First-principles data

The Al–vacancy complex (AlSi–VSi) in c-Si (charge 0, spin 1/2, about C2h symmetry, nucleus: Si with 4 Si at 2.36 to 2.39 Å, 4.0 Å from the atom with the most spin, mean of 2 alike) was studied in HSE06 (remark: sensitive to the k-mesh; the isotropic part lacks core polarization), where its ²⁹Si A-tensor principal component of least magnitude equals -4.77 MHz, its ²⁹Si hyperfine parameter A<sub>2</sub> (principal values ordered by magnitude) equals -4.85 MHz and its ²⁹Si HF tensor principal value A<sub>ii</sub> (largest in magnitude) equals -10.4 MHz. Within HSE06, the O–vacancy complex (OC–VSi) in 4H-SiC (4H polytype, charge +1, spin 3/2, on the hexagonal site of C and the quasi-cubic site of Si, about Cs symmetry, nucleus: Si with 4 C at 1.83 to 1.89 Å, 1.83 Å from the atom with the most spin, mean of 2 alike) (remark: a state with opposed spins is lower; not HSE06's ground state; the isotropic part lacks core polarization) is found to have a ²⁹Si A-tensor principal component of least magnitude of 11.0 MHz, a ²⁹Si hyperfine parameter A<sub>2</sub> (principal values ordered by magnitude) of 11.1 MHz and a ²⁹Si HF tensor principal value A<sub>ii</sub> (largest in magnitude) of 11.7 MHz. C on O's site next to C on O's site in α-quartz SiO2 (space group P3221) (charge -1, spin 1/2, about C1 symmetry, nucleus: Si with 3 O at 1.63 to 1.66 Å and 1 C at 1.81 Å, 1.81 Å from the atom with the most spin) was studied in HSE06 (remark: the isotropic part lacks core polarization), where its ²⁹Si A-tensor principal component of least magnitude equals 5.83 MHz, its ²⁹Si hyperfine parameter A<sub>2</sub> (principal values ordered by magnitude) equals 19.3 MHz and its ²⁹Si HF tensor principal value A<sub>ii</sub> (largest in magnitude) equals 20.1 MHz. Ti on Si's site in β-Si3N4 (space group P63/m) (charge -1, spin 1/2, about Cs symmetry, nucleus: Si with 4 N at 1.73 to 1.74 Å, 4.58 Å from the atom with the most spin) was studied in HSE06 (remark: the isotropic part lacks core polarization), where its ²⁹Si A-tensor principal component of least magnitude equals -5.82 MHz, its ²⁹Si hyperfine parameter A<sub>2</sub> (principal values ordered by magnitude) equals -5.98 MHz and its ²⁹Si HF tensor principal value A<sub>ii</sub> (largest in magnitude) equals -7.37 MHz. Within HSE06, the Al–vacancy complex (AlSi–VN) in sinoite (Si<sub>2</sub>N<sub>2</sub>O) (charge -1, spin 1/2, about C1 symmetry, nucleus: Si with 1 O at 1.63 Å and 3 N at 1.70 to 1.72 Å, 5.81 Å from the atom with the most spin) (remark: the isotropic part lacks core polarization) is found to have a ²⁹Si A-tensor principal component of least magnitude of -23.0 MHz, a ²⁹Si hyperfine parameter A<sub>2</sub> (principal values ordered by magnitude) of -23.2 MHz and a ²⁹Si HF tensor principal value A<sub>ii</sub> (largest in magnitude) of -29.3 MHz.